Simulation summary

Crystal	Symmetry	experiment	Theory	Shear modulus of elasticity [GPa]	Elastic modulus (E) [GPa]
Cr8O21 (chromium oxide)	P-1	-	r2SCAN+U	17	43
CdSTe4Zn4	Imm2	-	r2SCAN+rVV10	24	62
Ir3S8 (iridium sulfide)	R-3	-	r²SCAN	89	216
hexagonal manganese arsenide	-	-	r²SCAN	44	110
cuprite dicopper oxide	-	shear modulus = 10.3 GPa (Cu2O type, 293 K, Hill average from single-crystal elastic constants, ultrasonic pulse), Young's modulus = 30.12 GPa (cuprite)	r2SCAN+rVV10	6	18
AsAu2CuTe4	I-42m	-	r2SCAN+rVV10	13	36
Ti4CN	Imma	-	r²SCAN	57	154
intermetallic Ta5W11	Pm	-	r²SCAN	124	324
InAl3P4 (indium aluminum phosphide)	P-43m	-	r²SCAN	46	117
Nb3Al2C	P4132	-	r²SCAN	124	308
zincblende mercuric telluride	-	shear modulus = 14.6 GPa (290 K, Hill average from single-crystal stiffnesses), Young's modulus = 39.4 GPa (290 K, Hill average from single-crystal stiffnesses)	r2SCAN+rVV10	13	36
intermetallic Ca2MgIr2	Immm	-	r²SCAN	33	87